First-principles data

B atom adsorbed on Ru(0001) at a B precoverage of 23.9 nm⁻², 1.59 nm² cell; r2SCAN+rVV10//rev-vdW-DF2 (remark: the same calculation in rev-vdW-DF2 missed its lab check on clean surfaces; the search may have missed a lower arrangement of the layer; the clean surface's cell may differ in width); change in adsorption energy from the clean surface (positive if weaker) -0.13 eV
adsorbed Si2H6 on the Si-terminated (111) surface of C54-phase TiSi2 at a CH3 precoverage of 10.3 nm⁻², 1.36 nm² cell; optB88-vdW//rev-vdW-DF2 (remark: the same calculation in rev-vdW-DF2 missed its lab check on clean surfaces; the surface itself rearranges; the layer rearranges into a lower form than its reference; an adsorbed state may be short-lived; the layer has a lower arrangement that the search missed; may include a further rebuilding of the surface; it binds differently on the clean surface); change in adsorption energy from the clean surface (positive if weaker) 0.09 eV
HCOO adsorbed on Mo(321) precovered with 1.8 acac per nm², 1.67 nm² cell, acac: acetylacetonate; r2SCAN+rVV10//rev-vdW-DF2 (remark: the same calculation in rev-vdW-DF2 missed its lab check on clean surfaces; the layer has a lower arrangement that the search missed; the clean surface's cell may differ in width); change in adsorption energy from the clean surface (positive if weaker) -0.12 eV
CCHCHCC adsorbate on the CoAl(110) slab with mixed Al–Co termination and a pre-existing Al adlayer of 13.2 atoms/nm², 0.91 nm² cell; RPBE//rev-vdW-DF2 (remark: the same calculation in rev-vdW-DF2 missed its lab check on clean surfaces; the clean surface was searched harder than the layer); change in adsorption energy from the clean surface (positive if weaker) 0.83 eV
RuCp2 adsorbed on Al-terminated RuAl(100) precovered with 16.1 H per nm², 1.61 nm² cell; optB88-vdW//rev-vdW-DF2 (remark: the same calculation in rev-vdW-DF2 missed its lab check on clean surfaces; it binds differently on the clean surface); change in adsorption energy from the clean surface (positive if weaker) -1.26 eV
SiH2I2 on Co/Si-terminated CoSi(100) in the presence of preadsorbed CH2CHCH2 (3.4 × 10¹⁴ cm⁻²), 1.17 nm² cell; optB88-vdW//rev-vdW-DF2 (remark: the same calculation in rev-vdW-DF2 missed its lab check on clean surfaces; the layer rearranges into a higher form than its reference, and a lower one may exist; it may split as it lands; an adsorbate has partly split; an adsorbed state may be short-lived); change in adsorption energy from the clean surface (positive if weaker) 0.96 eV
TiI4 adsorbed on Al-terminated γ-TiAl(110) precovered with 8.8 H per nm², 1.37 nm² cell; r2SCAN+rVV10//rev-vdW-DF2 (remark: the same calculation in rev-vdW-DF2 missed its lab check on clean surfaces; the energy of spin polarization is rev-vdW-DF2's; the slab's lower magnetic state isn't used; it binds differently on the clean surface); change in adsorption energy from the clean surface (positive if weaker) -1.75 eV
AlH(CH3)2 adsorbed on a NiAl(110) surface terminated by aluminum and nickel and already carrying 2.4 cyclopentadienyl ligands per square nanometer, 1.64 nm² cell; RPBE//rev-vdW-DF2 (remark: the same calculation in rev-vdW-DF2 missed its lab check on clean surfaces; the layer rearranges into a higher form than its reference, and a lower one may exist; the search may have missed a lower arrangement of the layer; the clean surface's cell may differ in width); change in adsorption energy from the clean surface (positive if weaker) 0.49 eV
H adsorbed on the Rh(211) surface with 1.7 preadsorbed EtCp ligands per nm², 1.78 nm² cell; optB88-vdW//rev-vdW-DF2 (remark: the same calculation in rev-vdW-DF2 missed its lab check on clean surfaces; the clean surface's cell may differ in width); change in adsorption energy from the clean surface (positive if weaker) 0.07 eV
SiH2I2 on Ru/Si-terminated CsCl-type RuSi(110) precovered with 12.3 O atoms per square nanometre, 0.97 nm² cell; RPBE//rev-vdW-DF2 (remark: the same calculation in rev-vdW-DF2 missed its lab check on clean surfaces; the surface itself rearranges; the layer rearranges into a lower form than its reference; it may split as it lands; the search may have missed a lower arrangement of the layer; may include a further rebuilding of the surface; it binds differently on the clean surface); change in adsorption energy from the clean surface (positive if weaker) 1.14 eV
adsorbed HBr on Si-terminated Mo3Si(110) carrying 7.4 pre-adsorbed Br per nm², 1.35 nm² cell; RPBE//rev-vdW-DF2 (remark: the same calculation in rev-vdW-DF2 missed its lab check on clean surfaces; an adsorbed state may be short-lived; it binds differently on the clean surface); change in adsorption energy from the clean surface (positive if weaker) -0.03 eV
IrF6 adsorbed on Si-terminated IrSi(011) (axes b < a < c) precovered with 19.1 Ir per nm², 1.57 nm² cell; optB88-vdW//rev-vdW-DF2 (remark: the same calculation in rev-vdW-DF2 missed its lab check on clean surfaces; it may split as it lands; it binds differently on the clean surface); change in adsorption energy from the clean surface (positive if weaker) 2.02 eV
Ni(dmap)2 adsorbed on Ni/Si-terminated NiSi(111) precovered with 3.9 CH3 per nm², 1.54 nm² cell, dmap: 1-dimethylamino-2-propoxide; r2SCAN+rVV10//rev-vdW-DF2 (remark: the same calculation in rev-vdW-DF2 missed its lab check on clean surfaces; a bond is so stretched that an adsorbate may be little more than its pieces; an adsorbed state may be short-lived); change in adsorption energy from the clean surface (positive if weaker) 2.21 eV
AlH3(N(CH3)3) adsorbed on Al/Rh-terminated RhAl(110) precovered with 15.8 Al per nm², 1.01 nm² cell; optB88-vdW//rev-vdW-DF2 (remark: the same calculation in rev-vdW-DF2 missed its lab check on clean surfaces; the surface itself rearranges; an adsorbed state may be short-lived; it may split as it lands); change in adsorption energy from the clean surface (positive if weaker) 1.65 eV
adsorbed SiH2Cl2 on Si-terminated NbSi2(10-12) carrying 9.1 pre-adsorbed Cl per nm², 1.53 nm² cell; rev-vdW-DF2 (remark: this method missed its lab check on clean surfaces; the surface itself rearranges; the layer rearranges into a lower form than its reference; an adsorbed state may be short-lived; it may split as it lands; the layer has a lower arrangement that the search missed; the search may have missed a lower arrangement of the layer; may include a further rebuilding of the surface; it binds differently on the clean surface); change in adsorption energy from the clean surface (positive if weaker) 0.58 eV
CH3OH adsorbed on Ir(211) precovered with 1.6 hfac per nm², 1.82 nm² cell, hfac: hexafluoroacetylacetonate; optB88-vdW//rev-vdW-DF2 (remark: the same calculation in rev-vdW-DF2 missed its lab check on clean surfaces; the clean surface's cell may differ in width); change in adsorption energy from the clean surface (positive if weaker) -0.60 eV